DFT results

Q: What does harmonic transition-state theory on RPBE//rev-vdW-DF2 give for the reaction Ru(tmm)(CO)3* → Ru(CH2C(CH)CH2)(CO)3* + H* on Ru(0001) precovered with 7.5 NH per nm² (1.59 nm² cell, tmm: trimethylenemethane) (remark: may be too fast, as any rise to the separated fragments isn't counted; the reactant is unbound in this method, so this means little)?
A: The log₁₀ of the forward rate constant kf (s⁻¹) at 200 °C is 8.6, the log₁₀ of the forward rate constant kf (s⁻¹) at 300 °C is 9.4 and the log₁₀ of the forward rate constant kf (s⁻¹) at 400 °C is 10.0.

Q: What does harmonic transition-state theory on optB88-vdW//rev-vdW-DF2 give for the reaction Ir(EtCp)(chd)* + H* → Ir(chd)* + EtCpH* on Ir(111) (EtCpH: 1-ethylcyclopentadiene, chd: 1,3-cyclohexadiene) (remark: the same calculation in rev-vdW-DF2 missed its lab check on barriers; the path may rise further; only an estimate, as no saddle converged)?
A: The log10(kf/s⁻¹) at 200 °C, per site at unit coverages is -0.8, the log10(kf/s⁻¹) at 300 °C, per site at unit coverages is 1.6, the log10(kf/s⁻¹) at 400 °C, per site at unit coverages is 3.4 and the log₁₀(k_−1/s⁻¹), reverse step, per site with θ = 1 for each reacting adsorbate, T = 300 °C is -18.4.

Q: What does harmonic transition-state theory on r2SCAN+rVV10//rev-vdW-DF2 give for the NH3* + Cl* → NH2* + HCl* step on the (111) surface of Mo (remark: the same calculation in rev-vdW-DF2 missed its lab check on barriers; freeing the products takes more than this barrier; a reactant or product has no intact minimum)?
A: The log10(kf/s⁻¹) at 200 °C, per site at unit coverages is -6.4, the log10(kf/s⁻¹) at 300 °C, per site at unit coverages is -3.1 and the log10(kf/s⁻¹) at 400 °C, per site at unit coverages is -0.7.

Task: estimate the harmonic transition-state theory on optB88-vdW//rev-vdW-DF2 result for the fragmentation of a C6 chain adsorbed on Rh(111) into surface-bound CCCC and C2 (chain-C6: a chain of bare carbon atoms) (remark: the same calculation in rev-vdW-DF2 missed its lab check on barriers).
Answer: log₁₀ of the forward rate constant kf (s⁻¹) at 200 °C -5.5, log₁₀ of the forward rate constant kf (s⁻¹) at 300 °C -2.4, log₁₀ of the forward rate constant kf (s⁻¹) at 400 °C -0.2 and log₁₀(k_−1/s⁻¹), reverse step, per site with θ = 1 for each reacting adsorbate, T = 300 °C 1.7

Q: What does harmonic transition-state theory on r2SCAN+rVV10//rev-vdW-DF2 give for SiH2I_ads → SiH2_ads + I_ads on silicon-terminated tetragonal MoSi2(112) (remark: the same calculation in rev-vdW-DF2 missed its lab check on barriers)?
A: The log₁₀ of the forward rate constant kf (s⁻¹) at 200 °C is 7.8, the log₁₀ of the forward rate constant kf (s⁻¹) at 300 °C is 8.6, the log₁₀ of the forward rate constant kf (s⁻¹) at 400 °C is 9.2 and the log₁₀(k_−1/s⁻¹), reverse step, per site with θ = 1 for each reacting adsorbate, T = 300 °C is 3.7.

Task: estimate the harmonic transition-state theory on RPBE//rev-vdW-DF2 result for the dissociation of adsorbed CH3CH(CH2)OH into adsorbed CH3C(CH2)OH and H on Cu(111).
Answer: log₁₀ of the forward rate constant kf (s⁻¹) at 200 °C 4.9, log₁₀ of the forward rate constant kf (s⁻¹) at 300 °C 6.4, log₁₀ of the forward rate constant kf (s⁻¹) at 400 °C 7.5 and log₁₀(k_−1/s⁻¹), reverse step, per site with θ = 1 for each reacting adsorbate, T = 300 °C 3.8